Simulation summary

When an In atom (bonded to 5 O at 2.03 to 2.48 Å) in amorphous In-Ga-Zn oxide (In:Ga:Zn = 1:1:4) (defect-free, quenched sample 6) is calculated with r2SCAN with semicore states (remark: such values missed their lab check, which had only other elements; a learned potential made the glass), the C_Q(¹¹⁵In) is -287 MHz.

We ran harmonic transition-state theory on optB88-vdW//rev-vdW-DF2 on AlCl2F* → AlCl2* + F* on the Al-terminated D0₂₃ ZrAl3(110) surface (remark: the same calculation in rev-vdW-DF2 missed its lab check on barriers) and found that its log10 of the rate constant of the forward reaction in s⁻¹ at 200 °C is 7.8, its log10 of the rate constant of the forward reaction in s⁻¹ at 300 °C is 8.8, its log10 of the rate constant of the forward reaction in s⁻¹ at 400 °C is 9.5, its log10(k_rev/s⁻¹) at 300 °C, per site at unit coverages is 10.7 and its log10 of the reactive sticking probability at 300 °C is 0.0.

We ran optB88-vdW//rev-vdW-DF2 on the dissociation of Mo(PF3)6* into Mo(PF3)5* and PF3* on the Mo(110) surface precovered with PF3 at 1.7 nm⁻² (1.75 nm² of surface per periodic cell) (remark: the same calculation in rev-vdW-DF2 missed its lab check on clean surfaces' barriers; a lower path, on which other bonds change too, may exist; only an estimate, as no saddle converged; the clean surface's value is doubtful) and found that its coverage-induced shift of the transition-state energy from its clean-surface value, both relative to the gas phase is 0.02 eV.

We ran GGA-PBEsol on the band of the Hf-S stretch of S bonded to Ge and Hf (mixed with the Ge-S stretch of S bonded to Ge and Hf; one mode per cell) at the reacting site after the step S-H* + HfCl4 → S-HfCl3* + HCl on Ge(100)-(2×1), with one SH and one H on each dimer, and every SH on the same side of the row (1.3 nm² cell) (remark: not checked against measurements; the product may have lower forms; rough, from few k-points) and found that its infrared intensity per cell, sum of the two in-plane polarizations is 75 km/mol.

We ran r²SCAN on polar Pca2₁ Hf0.25Zr0.75O2 containing Al on 6.25% of cation sites together with compensating O-site vacancies on 1.56% of O sites (cell relaxed to zero stress, single Zr23Hf7Al2O63 SQS, all units switched together through Pbcm, oxygen penetrating the cation planes) (remark: the same calculation in r2SCAN+rVV10 missed its lab check; real films switch at far lower fields) and found that its ideal coercive field from the steepest point of the switching energy profile, forward is 17.6 MV/cm and its backward intrinsic coercive field (maximum-slope estimate from the switching path) is 14.1 MV/cm.

When SiH3Cl* → SiH2Cl* + H* on Co/Si-terminated CoSi(100) with 1.3 iPr-amd per nm² (1.56 nm² cell, iPr-amd: N,N'-diisopropylacetamidinate) is calculated with RPBE//rev-vdW-DF2, the reverse E_a relative to isolated adsorbed products is 0.66 eV and the E_TS relative to the gas-phase reactant is -0.07 eV.

When an O atom (neighbours Ga at 1.83 Å (which has 5 O), In at 2.10 Å (6 O), In at 2.15 Å (5 O)) in a-InGaZnO4 obtained at a quenching rate of 3 K ps⁻¹ (defect-free quenched configuration #7, spectral broadening 1 eV, measured ZnO peak used as the energy calibration standard) is calculated with r2SCAN with half a core hole (remark: not checked against measurements; a learned potential made the glass), the O K-edge absorption intensity at the top of peak 1 of 2 (as a cross section) is 0.74 Mb and the O K-edge XAS peak cross-section (peak 2 of 2) is 1.06 Mb.

When one impact of a neutral 5 eV F atom on initially adsorbate-free p(2×2) asymmetric-dimer Si(100) slab with F added at an areal density of 13.5 nm⁻² (normal incidence, aimed 0.1 Å from the highest Si atom, on a line passing 1.30 Å from F 0.8 Å above the top and 1.50 Å from F 0.6 Å above the top, slab at 0 K, depth measured below the host's highest atom, negative above it) is calculated with r2SCAN molecular dynamics (remark: the total energy wasn't well conserved; one trajectory, not a mean), the slab KE at t = 58.6 fs is 2.26 eV, the slab KE at t = 84.7 fs is 3.22 eV, the slab KE at t = 108.1 fs is 4.18 eV, the slab KE at t = 142 fs is 2.46 eV, the slab KE at t = 198.2 fs is 4.00 eV and the slab KE at t = 223.9 fs is 3.52 eV.

We ran r2SCAN on HSE06 geometries on the (F_O–Lu_Hf) defect complex in monoclinic HfO2 [P21/c, #14] (charge -1, spin 1/2, on the O site with 3 Hf at a mean 2.08 Å, about C1 symmetry, nucleus: Lu with 6 O at 2.14 to 2.32 Å and 1 F at 2.23 Å, part of the defect, 4.22 Å from the atom with the most spin) and found that its Voronoi atomic spin population ρ is 0.000 electrons.

We ran rev-vdW-DF2 on BHCl on the (100) surface of rhodium (remark: some starts fell apart, so it may be short-lived) and found that its d(B_ads–Rh_surf), shortest is 2.09 Å, its d(Cl_ads–Rh_surf), shortest is 2.46 Å, its B–H bond length in the adsorbate is 1.21 Å and its B–Cl bond length in the adsorbate is 1.99 Å.

When an O atom (bonded to C and Hf; accepting an H bond from O; one of 2 alike) of intact adsorbed Hf(OMe)4 on hydroxylated monoclinic ZrO2(-111) surface (4.5 bridging OH/nm²) (surface coverage 0.75 nm⁻²) is calculated with r2SCAN on r2SCAN+rVV10 geometries (remark: a bond of the surface opens), the ground-state Bader charge of O is -1.22 e, the Bader atomic charge q(O) in the core-hole final state, hole charge counted is -0.71 e, the Bader electrons gained by the adsorbate upon core-hole creation (overestimates the charge transfer) is 0.18 and the range of initial-state O 1s core-level shifts among like atoms (max − min) is 0.21 eV.

When the reaction AlI3* → AlI2* + I* on Al/Sc-terminated Al3Sc(111) precovered with 7.7 Br per nm² (1.16 nm² cell) is calculated with rev-vdW-DF2 (remark: this method missed its lab check on clean surfaces' barriers; it binds differently on the clean surface), the coverage-induced shift of the transition-state energy from its clean-surface value, both relative to the gas phase is 3.18 eV.